Calculated properties

Crystal, Space group, Method, Absorption of a small sphere in water (400 to 700 nm) [μm²/μm³], Absorption of a small sphere in water (700 to 1350 nm) [μm²/μm³]
Ni2Co, "Immm, #71", r²SCAN, 12, 3.4